Calculations on Mg7Pd2Ag(11-20) in P3m1 (6.9 Å film) with MACE-MPA-0 (machine-learned potential) (remark: doubtful: the cell's symmetry or starting geometry may have kept it from a lower structure) yield a surface energy per unit area of 0.71 J m-2. Calculations on Te substituting for I (site 1 of 2) in CsCrI3 in Pbcn (1 in 24) with PBEsol yield an energy of substitution of 0.89 eV. Calculations on CaCuP2(001) in Cmcm (12.8 Å film) with r2SCAN (remark: doubtful: the cells may differ in a second way, such as a distortion that only some of them made, so their differences needn't come from the stated change) yield a surface energy per unit area of 0.40 J m-2. With LDA, we obtain for Sn4CdHg3Se8 in R3m a conduction-band effective mass of 0.40 m0. Calculations on L12 NbRu3(311) (5.8 Å film) with LDA yield an electronic DOS in a window of about ±0.2 eV centered on the Fermi energy of 1.310 states/eV per atom. Calculations on ScBiO4(001) in P2/c (5.3 Å film) with HSE06 yield a mean nearest-neighbour (NN) spacing of 2.004 Å, a film thickness (nucleus to nucleus) of 4.312 Å and a shortest interatomic distance of 1.975 Å. With optB88-vdW, we obtain for Mn substituting for Sn in SnSb2Te4 in R-3m (1 in 4) a computed maximum gap around the Fermi energy of 0.481 eV and a computed energy separation between the highest filled and lowest empty states of 0.481 eV. With SevenNet-l3i5 (machine-learned potential), we obtain for As substituting for Sn in SnSi7 in I-42m (1 in 4) an energy of substitution of -0.08 eV. Calculations on Pb substituting for Tl in KTlTe5 in Cm (1 in 4) with PET-MAD-S 1.6 (machine-learned potential) yield an energy of substitution of 0.13 eV. With PBEsol, we obtain for Sn substituting for Pb in pyrite-type lead(IV) oxide (1 in 16) an energy of substitution of -2.34 eV. With LDA, we obtain for a sheet of In2SSeTe in Cm (1 layer) an electronic DOS in a window of about ±0.2 eV centered on the Fermi energy of 0.160 states/eV per atom. With r2SCAN, we obtain for Ag substituting for Mg in MgZnSiO4 in Pmc21 (1 in 4) an energy of substitution of 6.90 eV. With r2SCAN, we obtain for In substituting for Zn (6-fold site) in SrZn5 in P6/mmm (1 in 30) an energy of substitution of 0.22 eV. Calculations on Sb substituting for Ta (next to 3 S and 3 Se) in Ta2Mo2S5Se3 in P3m1 (1 in 6) with r2SCAN+D3(BJ) yield a unit-cell edge length a of 3.323 Å, a length of lattice vector c of 25.07 Å, a mean distance between the dopant and its 6 nearest neighbours of 2.689 Å and an atomic volume change ΔΩ/Ω0 of 1.807 %. Calculations on a neutral Sn-on-Zr antisite defect (13-fold site) in Zr2Ni3Sn2 in R3m (28-atom cell, from the pure elements) with PBEsol yield an E_f of 2.22 eV. Calculations on Ti5C4N in R-3m with r2SCAN yield an electronic DOS in a window of about ±0.4 eV centered on the Fermi energy of 0.208 states/eV per atom. Calculations on Ta2NbCr5N4 in P4mm with PBEsol (remark: doubtful) yield a unit-cell edge length a of 2.971 Å and a length of lattice vector c of 14.38 Å. Calculations on V3Ru4Ni(100) in I4/mmm (6.3 Å film) with PBEsol yield an electronic DOS in a window of about ±0.2 eV centered on the Fermi energy of 1.186 states/eV per atom. Calculations on the (001) surface of LaZn2In in Pmma (7.7 Å film) with HSE06 (remark: doubtful) yield an electronic DOS in a window of about ±0.2 eV centered on the Fermi energy of 0.586 states/eV per atom. With PBEsol, we obtain for a neutral Rb vacancy in Rb2CaAgF6 in P4/mmm (30-atom cell) an average nearest-neighbor outward relaxation at the defect site of 0.122 Å and a maximum host-atom displacement Δr_max of 0.199 Å. With PBEsol, we obtain for a slab model of the (110) surface of Fe3PtNi2 (about 7 Å thick (on the ordered crystal's own axes), with Ru for the outermost Fe) a WF of 5.11 eV. With r2SCAN, we obtain for the (101) surface of Ti3IrCo2 in P4/mmm (8.4 Å film) (remark: doubtful) a WF of 4.03 eV. Calculations on Rb2TeSe2 in Cmc2_1 with LDA yield a computed VBM–CBM gap of 0.71 eV. With PBEsol, we obtain for CoPdNi2 in P-6m2 (remark: without LO-TO splitting) a highest optical phonon frequency at Γ of 308 cm^-1.